Crystal; Case; Functional; Remark; Result
clean (001) face of HfO2 in the monoclinic phase; "surface O atom (bonded to 2 Hf, and to Si of the adsorbate; 0.3 Å above the adsorbate-free surface's top heavy atom) beside reacted SiCl4 (split into Cl3Si (on Hf and O) and Cl (on Hf)), coverage 0.95 × 10¹⁴ cm⁻²"; r²SCAN ΔSCF on r²SCAN+rVV10 geometries; "its lab check passed, but had no case like this; the surface is metastable, as it has a lower form; includes a rearrangement of the slab; other products may be lower"; "E_B(O 1s) (adsorbate-free surface E_vac = 0, calibrated to one experimental line) 537.35 eV; oxygen 1s core-electron binding energy shift (ΔCEBE) from the same level in the substrate 1.31 eV; initial-state term of ΔE_B(O 1s) relative to the substrate line 0.64 eV; O 1s XPS shift due to final-state effects, measured from the substrate's own peak 0.67 eV"
hydroxylated anatase TiO2(001) surface (4.7 terminal OH/nm²); "O atom (in C2H7O3Ti; bonded to C and Ti) of the adsorbed product of the step O-Ti(OMe)3* + H2O → O-Ti(OH)(OMe)2* + MeOH (earlier: Ti(OMe)4 monomer binds at O-H and loses OMe as MeOH), coverage 0.78 × 10¹⁴ cm⁻²"; PBEsol ΔSCF on r²SCAN+rVV10 geometries; "its lab check passed, but had no case like this; the real surface's full reconstruction is left out; the product may have lower forms"; "E_B(O 1s) (adsorbate-free surface E_vac = 0, calibrated to one experimental line) 536.89 eV; oxygen 1s core-electron binding energy shift (ΔCEBE) from the same level in the substrate 1.20 eV"
hydroxylated rutile SnO2(110) with terminal OH groups at 4.7 per nm² and bridging OH groups at 4.7 per nm²; "O atom (in CHO2; bonded to C; accepting an H bond from O) of the adsorbed product of the step OH* + HCOOH → O2CH* + H2O, coverage 0.78 × 10¹⁴ cm⁻²"; HSE06 ΔSCF on r²SCAN+rVV10 geometries; "its lab check passed, but had no case like this; the product may have lower forms"; "E_B(O 1s) (adsorbate-free surface E_vac = 0, calibrated to one experimental line) 537.28 eV; oxygen 1s core-electron binding energy shift (ΔCEBE) from the same level in the substrate 1.24 eV"
clean (0001) surface of hexagonal La2O3; "surface O atom (bonded to 3 La, and to Si of the adsorbate; 0.5 Å above the adsorbate-free surface's top heavy atom) beside reacted SiH2I2 (split into H2ISi (on La and O) and I (on La)), coverage 0.83 × 10¹⁴ cm⁻²"; PBEsol ΔSCF on r²SCAN+rVV10 geometries; "its lab check passed, but had no case like this; other products may be lower; a little less sure, as it converged slowly"; E_B(O 1s) (adsorbate-free surface E_vac = 0, calibrated to one experimental line) 535.66 eV
am-SiO2 with a surface OH concentration of 4.1 per nm²; "surface O atom (bonded to H and Si, and to Hf of the adsorbate; donating an H bond to O; 0.4 Å below the adsorbate-free surface's top heavy atom) beside intact adsorbed Hf(OiPr)4, coverage 0.34 × 10¹⁴ cm⁻²"; r²SCAN ΔSCF on r²SCAN+rVV10 geometries; "its lab check passed, but had no case like this; one small patch, and a learned potential made the glass; the surface is metastable, as it has a lower form; at best metastable, as a reacted form is lower"; "E_B(O 1s) (adsorbate-free surface E_vac = 0, calibrated to one experimental line) 538.38 eV; oxygen 1s core-electron binding energy shift (ΔCEBE) from the same level in the substrate 0.18 eV; initial-state term of ΔE_B(O 1s) relative to the substrate line 0.13 eV; O 1s XPS shift due to final-state effects, measured from the substrate's own peak 0.05 eV"
hydroxylated α-Al2O3(0001), with 15.3 bridging OH per nm²; "O atom (in C4H10AlO4; bonded to O and Al) of the adsorbed product of the step O-AlMe(OiPr)* + O3 → O-Al(OiPr)(OOOMe)* (earlier: AlMe2(OiPr) monomer binds at O-H and loses Me as CH4), coverage 0.73 per nm²"; PBEsol ΔSCF on r²SCAN+rVV10 geometries; "its lab check passed, but had no case like this; the product may have lower forms"; "E_B(O 1s) (adsorbate-free surface E_vac = 0, calibrated to one experimental line) 536.34 eV; oxygen 1s core-electron binding energy shift (ΔCEBE) from the same level in the substrate 2.00 eV"
bare wurtzite ZnO(10-10); "surface O atom (bonded to 3 Zn, and to Si of the adsorbate; 0.1 Å above the adsorbate-free surface's top heavy atom) beside the adsorbed product of the step SiH(NMe2)3 → SiH(NMe2)2* + NMe2*, coverage 0.75 per nm²"; PBEsol ΔSCF on r²SCAN+rVV10 geometries; "its lab check passed, but had no case like this; the product may have lower forms"; "E_B(O 1s) (adsorbate-free surface E_vac = 0, calibrated to one experimental line) 536.85 eV; oxygen 1s core-electron binding energy shift (ΔCEBE) from the same level in the substrate 1.23 eV"
pristine bixbyite-type In2O3(111); "surface O atom (bonded to 3 In, and to Zr of the adsorbate; 0.2 Å below the adsorbate-free surface's top heavy atom; one of 3 alike) beside reacted ZrCl4 (split into Cl3Zr (on In and O) and Cl (on In)), coverage 0.56 × 10¹⁴ cm⁻²"; HSE06 ΔSCF on r²SCAN+rVV10 geometries; "its lab check passed, but had no case like this; other products may be lower"; "E_B(O 1s) (adsorbate-free surface E_vac = 0, calibrated to one experimental line) 535.29 eV; oxygen 1s core-electron binding energy shift (ΔCEBE) from the same level in the substrate 0.38 eV"
hydroxylated β-Ga2O3(010), with 5.8 terminal OH and 5.8 bridging OH per nm²; "O atom (bonded to C, and to Ga of the surface; accepting an H bond from O) of intact adsorbed HCOOH, coverage 0.73 per nm²"; HSE06 ΔSCF on r²SCAN+rVV10 geometries; "its lab check passed, but had no case like this; partly dissociated, with a bond stretched by over 18%; at best metastable, as a reacted form is lower"; "E_B(O 1s) (adsorbate-free surface E_vac = 0, calibrated to one experimental line) 537.80 eV; oxygen 1s core-electron binding energy shift (ΔCEBE) from the same level in the substrate 2.04 eV"
bare monoclinic ZrO2(-111); "surface O atom (bonded to 3 Zr, and to Al of the adsorbate; 0.5 Å below the adsorbate-free surface's top heavy atom) beside intact adsorbed AlMe2(OiPr), coverage 0.75 per nm²"; r²SCAN ΔSCF on r²SCAN+rVV10 geometries; its lab check passed, but had no case like this; "E_B(O 1s) (adsorbate-free surface E_vac = 0, calibrated to one experimental line) 535.59 eV; oxygen 1s core-electron binding energy shift (ΔCEBE) from the same level in the substrate 0.44 eV; initial-state term of ΔE_B(O 1s) relative to the substrate line 0.02 eV; O 1s XPS shift due to final-state effects, measured from the substrate's own peak 0.42 eV"
W(110) with one threefold-site O atom per two top-layer W atoms (2×1 periodicity); "surface O atom (bonded to 3 W, and to Ti of the adsorbate; 0.3 Å above the adsorbate-free surface's top heavy atom; one of 2 alike) beside the adsorbed product of the step TiCl4 → TiCl3* + Cl*, coverage 0.88 × 10¹⁴ cm⁻²"; PBEsol ΔSCF on r²SCAN+rVV10 geometries; "its lab check passed, but had no case like this; the product may have lower forms"; O 1s core-level binding energy (CLBE, Fermi-level reference, aligned to one measured peak) 531.37 eV
bare CoSi2(111), ending in a Si-Co-Si trilayer; "O atom (in O3Ru; bonded to Ru, and to Si and Co of the surface) of reacted RuO4 (split into O3Ru (on Co and Si) and O (on Co and Si)), coverage 0.91 per nm²"; PBEsol ΔSCF on r²SCAN+rVV10 geometries; "its lab check passed, but had no case like this; other products may be lower"; O 1s core-level binding energy (CLBE, Fermi-level reference, aligned to one measured peak) 530.66 eV
amorphous Ta2O5 with 4.7 OH per nm²; "O atom (in C9H21O3Ti; bonded to C and Ti; accepting an H bond from O; one of 3 alike) of the adsorbed product of the step O-H* + Ti(OiPr)4 → O-Ti(OiPr)3* + iPrOH, coverage 0.79 per nm²"; PBEsol ΔSCF on r²SCAN+rVV10 geometries; "its lab check passed, but had no case like this; one small patch, and a learned potential made the glass; the surface is metastable, as it has a lower form; the product may have lower forms"; "E_B(O 1s) (adsorbate-free surface E_vac = 0, calibrated to one experimental line) 535.87 eV; oxygen 1s core-electron binding energy shift (ΔCEBE) from the same level in the substrate 0.53 eV"
(2×1)-reconstructed Si(100) surface with one Si–OH and one Si–H per dimer, all Si–OH on the same side of the row; "surface O atom (bonded to H and Si, and to Ti of the adsorbate; donating an H bond to O; level with the adsorbate-free surface's top heavy atom) beside intact adsorbed TiBr4, coverage 0.85 × 10¹⁴ cm⁻²"; HSE06 ΔSCF on r²SCAN+rVV10 geometries; "its lab check passed, but had no case like this; the surface is metastable, as it has a lower form"; E_B(O 1s) (adsorbate-free surface E_vac = 0, calibrated to one experimental line) 537.09 eV
(111) surface of TiN with a full NH overlayer where the next nitrogen layer would lie; "O atom (in H2O, which has no bond to the surface; bonded to 2 H; accepting an H bond from N, donating an H bond to O) of reacted H2O2 (split into O (on Ti) and H2O (with no bond to the surface)), coverage 1.08 × 10¹⁴ cm⁻²"; PBEsol ΔSCF on r²SCAN+rVV10 geometries; "its lab check passed, but had no case like this; an idealized termination; other products may be lower; a charge-transfer final state, so the main line may lie higher"; O 1s core-level binding energy (CLBE, Fermi-level reference, aligned to one measured peak) 533.03 eV
TiN(001)/m-ZrO2(010)/TiN(001) (+5.5 O/nm²); "O atom (bonded to 1 Mg at 1.99 Å and 2 Zr at 2.00 to 2.05 Å; bonded to the added Mg; 4.2 Å into the monoclinic ZrO2(010) from the electrode's outer plane) at Mg on Zr's site (3.2 Å into the monoclinic ZrO2(010) from the electrode's outer plane) in a stack"; PBEsol ΔSCF on r²SCAN geometries; "atoms' shifts narrowly missed their lab check; one small model of the interface; includes a wider rearrangement of the stack; the oxide's binding energies are probably too high"; O 1s XPS peak position in binding energy (E_F = 0, calibrated to one measured peak) 529.96 eV
TiN(001)/m-HfO2(010)/TiN(001) (+7.5 O/nm²); "O atom (bonded to 1 Al at 1.83 Å and 2 Hf at 2.02 to 2.19 Å; bonded to the added Al; 1.9 Å into the monoclinic HfO2(010) from the electrode's outer plane) at Al on Ti's site (in the electrode's outer plane) in a stack"; LAK ΔSCF on r²SCAN geometries; "atoms' shifts narrowly missed their lab check; one small model of the interface; the oxide's binding energies are probably too high"; O 1s XPS peak position in binding energy (E_F = 0, calibrated to one measured peak) 530.16 eV
clean In0.5Ga0.5As(110) surface; O atom (bonded to H and C, and to Ga of the surface) of intact adsorbed MeOH, coverage 0.69 × 10¹⁴ cm⁻²; HSE06 ΔSCF on r²SCAN+rVV10 geometries; "its lab check passed, but had no case like this; the alloy is an ordered stand-in"; E_B(O 1s) (adsorbate-free surface E_vac = 0, calibrated to one experimental line) 538.35 eV
Mo(110)/a-Al2O3/Mo(110) stack with 6.2 extra O atoms per nm²; "O atom (bonded to 3 Al at 1.73 to 1.90 Å; bonded to the added Al; 2.8 Å into the amorphous Al2O3 from the electrode's outer plane) at Al on Mo's site (1.0 Å outside the electrode's outer plane) in a stack"; r²SCAN ΔSCF; "atoms' shifts narrowly missed their lab check; one small model of the interface; the stack has a lower, rebuilt form; the oxide's binding energies are probably too high"; O 1s XPS peak position in binding energy (E_F = 0, calibrated to one measured peak) 531.58 eV
(2×1)-reconstructed Ge(100) surface with one Ge–OH and one Ge–H per dimer, all Ge–OH on the same side of the row; "surface O atom (bonded to Ge, and to Ga of the adsorbate; level with the adsorbate-free surface's top heavy atom) beside the adsorbed product of the step O-H* + GaMe3 → O-GaMe2* + CH4, coverage 0.78 × 10¹⁴ cm⁻²"; r²SCAN ΔSCF on r²SCAN+rVV10 geometries; "its lab check passed, but had no case like this; the product may have lower forms"; E_B(O 1s) (adsorbate-free surface E_vac = 0, calibrated to one experimental line) 534.25 eV
hydroxylated bixbyite Y2O3(111), with 3.1 bridging OH per nm²; "surface O atom (bonded to H and 3 Y; 0.6 Å below the adsorbate-free surface's top heavy atom) beside reacted hexafluoroacetylacetone (enol) (split into C5HF6O2 (on Y) and H (on O)), coverage 0.52 per nm²"; PBEsol ΔSCF on r²SCAN+rVV10 geometries; "its lab check passed, but had no case like this; other products may be lower"; "E_B(O 1s) (adsorbate-free surface E_vac = 0, calibrated to one experimental line) 535.64 eV; oxygen 1s core-electron binding energy shift (ΔCEBE) from the same level in the substrate 2.49 eV"
bare Cu(100); "O atom (in CO; bonded to C) of the adsorbed product of the step CoCp(CO)2 → Co(C5H5)(CO)* + CO*, coverage 0.99 per nm²"; PBEsol ΔSCF on r²SCAN+rVV10 geometries; "its lab check passed, but had no case like this; the product may have lower forms"; O 1s core-level binding energy (CLBE, Fermi-level reference, aligned to one measured peak) 531.23 eV
adsorbate-free Au (111) facet; "O atom (in ClMoO2; bonded to Mo; one of 2 alike) of the adsorbed product of the step MoO2Cl2 → MoO2Cl* + Cl*, coverage 0.86 × 10¹⁴ cm⁻²"; PBEsol ΔSCF on r²SCAN+rVV10 geometries; "its lab check passed, but had no case like this; the real surface's full reconstruction is left out; the product may have lower forms"; O 1s core-level binding energy (CLBE, Fermi-level reference, aligned to one measured peak) 529.89 eV
clean InAs(110) surface; "O atom (in CH3O; bonded to C, and to In of the surface) of the adsorbed product of the step MeOH → OMe* + H* (MeOH dissociates at a bond to H), coverage 0.64 × 10¹⁴ cm⁻²"; r²SCAN ΔSCF on r²SCAN+rVV10 geometries; "its lab check passed, but had no case like this; the product may have lower forms"; E_B(O 1s) (adsorbate-free surface E_vac = 0, calibrated to one experimental line) 534.44 eV